Calculated properties

crystal	symmetry	theory	result
tetragonal B2AsP	I-42d, No. 122	HSE06+D3	calculated band gap 1.83 eV
rhombohedral Ti3Al2	R-3m, No. 166	r2SCAN meta-GGA	largest atomic magnetic moment 0.76 Bohr magnetons; μ_0M_s 0.21 T; Fermi-level spin polarization magnitude 34 %; min(E_non-FM) − EFM 11 meV per magnetic atom
rhombohedral La2SnTe	R-3m, No. 166	r2SCAN meta-GGA	volume per atom 35.6 Å³/atom
MgZnTe2	P-4m2	r2SCAN+rVV10	lattice thermal conductivity along the most conductive direction at 300 K (BTE, r2SCAN) 12.40 W/(m·K); ΔκL/κL from natural to isotopically pure composition (r2SCAN+vdW, 300 K) 3.7 %
trigonal CaGaGeH	P3m1, No. 156	DD-RSH-CAM with spin-orbit coupling	calculated lowest direct band-to-band transition energy minus band gap in DD-RSH-CAM 0.99 eV
hexagonal Ba3MoN3	P63/m, No. 176	r2SCAN meta-GGA	shear modulus 21 GPa; Young's modulus (Y) 54 GPa
tetragonal Hf3Si2	P4/mbm, No. 127	r2SCAN, from the optical spectrum	plasma frequency of the Drude term 3.58 eV
triclinic FeSi4P4	P1, No. 1	strained cells' stresses (r2SCAN)	longitudinal elastic stiffness given to AMSET 254 GPa